Calculated properties

Task: estimate the DFT (r2SCAN) result for Y3GaAl3 (space group Imm2).
Answer: mean atomic volume 22.9 Å³/atom

Q: What does DFT (r2SCAN) give for Zn₉Pd₂Ca₃ (space group #71)?
A: The mean atomic volume is 18.0 Å³/atom.

Task: estimate the DFT (r2SCAN) result for Ga₄Pt₂RhSr (space group #166).
Answer: mean atomic volume 18.3 Å³/atom

Q: What does DFT (r2SCAN) give for FrRh(SO4)2 (space group P-1)?
A: The mean atomic volume is 15.2 Å³/atom.